Computed values

Crystal  Case  Method  Remark  O 1s binding energy shift without final-state effects, relative to the O average in the defect-free film [eV]  Initial-state O 1s core-level binding energy shift relative to the same atom in the defect-free structure [eV]
InGaZnO₄ (amorphous, quench rate = 270 K/ps)  O atom (bonded to 3 In; 2.24 Å from the defect) at an O vacancy holding one H (charge -1; as H on metal; the missing O was bonded to 2 In and 1 Ga; nearest metals Zn at 1.7 Å, In at 2.0 Å, In at 2.5 Å, Zn at 3.0 Å and Ga at 3.5 Å)  r²SCAN  not checked against measurements; a learned potential made the glass; it may ionize in a larger cell; metals trap two of the electrons, and in HSE06 such forms are almost never as stable as charge +1; without the cell's charged background, about 0.2 eV higher per unit of positive charge; with the core hole its sign may differ  -0.10  -0.08